Computed values

Ca<sub>2</sub>Ir<sub>3</sub>ZnGa<sub>4</sub> [P-4m2], neutral C interstitial defect, supercell of 30 atoms
functional: HSE06
density of states within about 0.4 eV of the Fermi level: 0.350 states/eV per atom

epsilon-TiO
functional: HISS
density of states within about 0.4 eV of the Fermi level: 0.060 states/eV per atom

B2 CoSi
functional: HSE03
density of states within about 0.4 eV of the Fermi level: 0.116 states/eV per atom
spin polarisation near the Fermi level: 46.27 %
largest spin moment on one atom: 1.086 μB

Rh<sub>3</sub>Sn [Pm-3m]
functional: HSE06
density of states within about 0.4 eV of the Fermi level: 0.563 states/eV per atom

Y<sub>9</sub>Al<sub>3</sub>N<sub>2</sub> [P-3m1], neutral antisite Al on the Y sublattice (13-fold site), supercell of 28 atoms
functional: LDA
density of states within about 0.4 eV of the Fermi level: 0.655 states/eV per atom

Ti<sub>4</sub>CrAlN<sub>2</sub> [P-6m2], neutral Al vacancy defect, supercell of 32 atoms
functional: r2SCAN
density of states within about 0.4 eV of the Fermi level: 0.552 states/eV per atom
spin polarisation near the Fermi level: 12.08 %
net spin moment of the cell: 15.16 μB
largest spin moment on one atom: 3.152 μB

B2 PdCu [Pm-3m], Ge dopant on a Pd site, site fraction 1/16
functional: r2SCAN+SOC
remark: doubtful
density of states within about 0.4 eV of the Fermi level: 0.550 states/eV per atom

NiAgAl<sub>3</sub> [P3m1], neutral Ag vacancy defect, supercell of 45 atoms
functional: HSE06
density of states within about 0.4 eV of the Fermi level: 0.177 states/eV per atom

Ni<sub>2</sub>AgTe<sub>3</sub> [P-3m1], neutral antisite Ag on the Ni sublattice (next to 6 Te), supercell of 36 atoms
functional: HSE06
density of states within about 0.4 eV of the Fermi level: 0.198 states/eV per atom

Ta<sub>4</sub>Pt<sub>2</sub>CoNiCu<sub>4</sub>Al<sub>4</sub> [I-42m]
functional: r2SCAN
density of states within about 0.4 eV of the Fermi level: 0.378 states/eV per atom
energy of mixing from Ta2PtNiCu2Al2 and Ta2PtCoCu2Al2 in the P-4m2 structure: -0.296 meV/atom

CoSnPb [P4/mbm]
functional: HSE06
density of states within about 0.4 eV of the Fermi level: 0.426 states/eV per atom

XA-type Fe<sub>2</sub>CoSi
functional: mBEEF
density of states within about 0.4 eV of the Fermi level: 0.417 states/eV per atom
spin polarisation near the Fermi level: 32.93 %
largest spin moment on one atom: 2.768 μB